Simulation summary

formula & theory & remark & thermodynamic threshold energy at 0 K [eV] \\
\hline
electron-impact ion-pair formation from gas-phase SnCl(OH) yielding SnCl⁺ and OH⁻ & PBE0-D3(BJ)//ωB97X-D3(BJ) & not checked against measurements & 9.50 \\
electron-impact ion-pair formation from gas-phase MgF(OH) yielding MgF⁺ and OH⁻ & ωB97M-V//ωB97X-D3(BJ) & not checked against measurements & 10.71 \\